Simulation summary

Formula, System, Functional, Remark, A_iso(¹²⁵Te) [MHz], Anisotropic ¹²⁵Te hyperfine constant b (A∥ = a + 2b) [MHz]
ZnO, "Te at the O position (Te_O), charge +1, spin 1/2, about C1 symmetry, nucleus: Te with 4 Zn at 2.51 to 2.64 Å, part of the defect and with the most spin", HSE06 hybrid DFT, the isotropic part lacks core polarization; in a test radical the isotropic part was over 25% off the all-electron value, 379, -768